First-principles data

Task: estimate the DFT-r2SCAN result for La2Rh3AuSn4 in P-4m2, tetragonal.
Answer: states at the Fermi level per eV per atom of its element (La 5d) 0.85, states at the Fermi level per eV per atom of its element (La 4f) 0.10, states at the Fermi level per eV per atom of its element (Rh 4d) 0.66, states at the Fermi level per eV per atom of its element (Au 5d) 0.13, states at the Fermi level per eV per atom of its element (Sn 5s) 0.044 and states at the Fermi level per eV per atom of its element (Sn 5p) 0.48